Simulation summary

r²SCAN gives the Co$_\text{Ti}$ defect in TiSi (Pnma) (remark: not checked against measurements; it's magnetic in only some functionals) a formation energy relative to that of Co's most stable site (extreme Ti-rich limit, where a native defect costs no energy) of 4.07 eV, a formation energy relative to that of Co's most stable site (extreme Si-rich limit, where a native defect costs no energy) of 0.00 eV and a formation energy relative to that of Co's most stable site (chemical potentials midway between their two extremes) of 0.56 eV. GGA-PBEsol predicts that the band of the antisymmetric Si-O stretch of O bonded to two Si (one mode per cell) at the reacting site after the step O-H* + SiMe3(OEt) → O-SiMe3* + EtOH on amorphous SiO2 with 4.1 OH per nm² (1.5 nm² cell) (remark: not checked against measurements; one small patch, and a learned potential made the glass; the product may have lower forms) has an infrared intensity (per cell, field normal to the surface) of 160 km/mol. harmonic transition-state theory on rev-vdW-DF2 gives the reaction Ru(C2H5)Cp(CO)2* → RuCp(CO)2* + C2H5* on Ru(10-11) (remark: this method missed its lab check on barriers; further bonds break past the saddle) a log10 of the forward rate constant in s⁻¹ (200 °C) of 7.1, a log10 of the forward rate constant in s⁻¹ (300 °C) of 8.3, a log10 of the forward rate constant in s⁻¹ (400 °C) of 9.1, a log10 of the backward rate constant in s⁻¹ (300 °C, per site at unit coverages) of -5.6 and a log10 of the reaction probability per collision from the gas (300 °C) of 0.0. r2SCAN (VASP) predicts that interstitial H at the intrinsic stacking fault on (111) in SiC (F-43m) (charge +1, relative to its lowest site in the bulk on the polar fault's lower-energy side) (remark: not checked against measurements; uncertain by about 0.01 eV from the potential step across the fault) has a site energy (11.0 Å from the fault's middle towards the anion face, beside 1 C) of 0.245 eV.